Computed values

1. gaseous Mo(acac)3, name: tris(acetylacetonato)molybdenum: PBE0-D3(BJ)//ωB97X-D3(BJ) (remark: not checked against measurements; this method's vertical and adiabatic electronic energies are in an impossible order, so at least one is poor) vertical electron affinity (VEA) 0.59 eV, adiabatic EA 0.59 eV
2. gaseous FeI(CO)3, name: tricarbonyliodoiron: CCSD(T)//ωB97X-D3(BJ) (remark: not checked against measurements; a ground state's spin is unsure; probably a little low, as the bonds to iodine come out too short) vertical electron affinity (VEA) 1.57 eV
3. gaseous Ni(N2), name: (dinitrogen)nickel: CCSD(T)//ωB97X-D3(BJ) (remark: not checked against measurements; this method's vertical and adiabatic electronic energies are in an impossible order, so at least one is poor) vertical electron affinity (VEA) 0.42 eV